DFT results

With TM, we obtain for Zr2TiPt2NiGe3 in Imm2 (remark: doubtful: it includes the strain energy of another functional's geometry) a mixing energy relative to Ti3Pt2NiGe3 and Zr3Pt2NiGe3 in the Imm2 structure of 13.18 meV/atom.
With PBEsol, we obtain for the (11-20) surface of Li2UN2 in P-3m1 (6.9 Å film) a density of states N(E) averaged over approximately EF ± 0.2 eV of 0.856 states/eV per atom, a spin polarization ratio near the Fermi energy of 85.30 % and a maximum spin magnetic moment on a single atom of 1.274 Bohr magnetons.
With PBEsol, we obtain for Co3CuNi4 in P4mm an E_form of 0.03 eV per atom.
With r2SCAN+D3(BJ)+SOC, we obtain for a neutral Sc-on-As antisite (Sc_{As}) in ordered Sc5Sb1.5As1.5 in P-62m (32-atom cell, from the pure elements) (remark: doubtful: it includes the strain energy of another functional's geometry) an energy of formation of 4.07 eV.
With r2SCAN+D3(BJ)-ATM, we obtain for a neutral Zn vacancy in SnZnGe2O6 in R3 (40-atom cell) a density of states N(E) averaged over approximately EF ± 0.4 eV of 0.091 states/eV per atom.
With PET-OMat-S (machine-learned potential), we obtain for Al2Ni2PtRu in P4mm (remark: without LO-TO splitting) a highest optical phonon frequency at Γ of 336 1/cm.
Calculations on substitutional S on the O site (S_{O}) (next to 1 P) in H2MnO5P in C2/c (1 in 20) with HSE06 (remark: not the ground state) yield a cell length a of 6.905 Å, a lattice parameter b of 7.675 Å, a unit-cell parameter c of 7.561 Å, an average distance from the dopant atom to the nearest neighboring atom of 2.015 Å and a lattice volume change on a per-atom basis of 3.400 %.
Calculations on AgRu5Y6(001) surface in Immm (21.5 Å film) with PBEsol yield a surface formation energy of 1.74 J m⁻².